formula  space group  system  measured  method  remark  result
Au  -  -  shear modulus = 27.5 GPa, Young's modulus = 80 GPa (fcc, 298 K), C11 = 192.9 GPa (single crystal), C12 = 157 GPa (fcc), C44 = 42 GPa (cubic, single crystal, 296.5 K), Poisson's ratio = 0.42 (fcc, as drawn)  EAM (force field)  -  Hill-averaged shear modulus GH 30.07 GPa; Young's modulus E in the Hill approximation 84.43 GPa; elastic tensor component C11 168.8 GPa; elastic tensor component C12 135.3 GPa; elastic tensor component C44 44.49 GPa; Poisson's ratio νH in the Hill approximation 0.404
SnC  P63mc  N substituting for C (site 2 of 3), 1 in 18  -  DFT-PBE  doubtful: the moment doesn't fit the electron count, so bands are partly filled on this k-mesh  total spin moment per cell 0.874 μB; largest on-site spin moment 0.064 μB
B2 TiFe  -  (110) slab, film thickness 8.2 Å  -  DFT-PBEsol  doubtful  mean nearest-neighbor separation 2.454 Å; slab thickness d between the centres of the outermost atoms 6.208 Å; shortest interatomic distance 2.383 Å
AuSn2Sb2  Aea2  -  -  DFT-PBEsol  -  cell length a 6.567 Å; lattice constant b 12.06 Å; lattice constant c 6.408 Å; calculated density 8.869 g/cm^3; mean nearest-neighbor separation 2.878 Å; shortest interatomic distance 2.874 Å
Zr2SiGe3  Cm  -  -  DFT-r2SCAN  -  D(E) averaged from about 0.4 eV below to about 0.4 eV above EF 0.242 states/eV per atom
TlI  Cmcm  sheet, 2 layers  bulk TlI (Cmcm): band gap = 2.8 eV  HSE06@PBE  -  calculated minimum vertical band gap 2.904 eV
rock-salt EuO  -  (001) slab, film thickness 5.1 Å  -  DFT (LDA)  -  largest on-site spin moment 7.090 μB
GeSb2Se4  R3m  neutral Ge-on-Se antisite (next to 3 Ge), 28-atom cell, from the pure elements  -  rev-vdW-DF2  -  E_f 1.6 eV
Zn3CdO4  P-43m  -  -  DFT-PBE  -  calculated density 5.750 g/cm^3; mean nearest-neighbor separation 2.040 Å; cell length a 4.756 Å; mean separation ⟨d⟩ between zinc and its 4 closest neighbors 2.017 Å; mean separation ⟨d⟩ between cadmium and its 4 closest neighbors 2.201 Å
γ-LiBO2  -  (110) slab, film thickness 6.0 Å  -  PW91  -  EA 1.2 eV
orthorhombic PbCl2  -  (010) slab, film thickness 9.0 Å  -  DFT (LDA)  -  valence band maximum below the vacuum level 7.3 eV
Cs2CdPbBr6  P4/mmm  -  -  PET-OMat-S (machine-learned potential)  -  volume 39 A^3/atom
HfWO5  Pm  neutral O vacancy (site 3 of 5), 28-atom cell, chemical potentials of the pure elements  -  PW91  doubtful: it includes the strain energy of another functional's geometry  E_f 4.2 eV
Y2TaNbO8  C2  -  -  DFT-PBEsol  -  effective mass of electrons 2.97 m_0
ε-GaTe  P-6m2  atomically thin sheet, 2 monolayers  -  r2SCAN+D3(BJ)  -  EA 3.8 eV
MoAg  P21/m  -  -  r2SCAN+SOC  doubtful: it includes the strain energy of another functional's geometry  formation energy per atom 0.4 eV/atom
Ru3Pt  P-6m2  at a (0001) biaxial strain of -1%  -  DFT-r2SCAN  -  D(E) averaged from about 0.4 eV below to about 0.4 eV above EF 0.974 states/eV per atom
AlIn2GaN4  P-42m  -  -  GFN1-xTB (tight binding)  -  volume 15 A^3/atom
ScCu2InO4  C2/m  -  -  DFT-PBEsol  doubtful  static dielectric constant ε0 11
NiB  Cmcm  (001) surface, 10.4 Å film  -  DFT (LDA)  -  WF 5.5 eV
AlIn5N6  P31m  (10-10) surface, 5.3 Å film  -  DFT-PBE  -  mean nearest-neighbor separation 2.030 Å; slab thickness d between the centres of the outermost atoms 3.727 Å; shortest interatomic distance 1.928 Å
InBTeF4  F-43m  (110) surface, 13.6 Å film  -  r2SCAN+SOC  doubtful: the cells may differ in a second way, such as a distortion that only some of them made, so their differences needn't come from the stated change  D(E) averaged from about 0.2 eV below to about 0.2 eV above EF 0.120 states/eV per atom
HfTiSe4  C2/m  -  -  PBE+D3(BJ)  -  formation energy per atom -1.2 eV/atom
BiSbI6  P312  atomically thin sheet, 2 monolayers  -  PBE+D3(BJ)  -  calculated E_gap 2.1 eV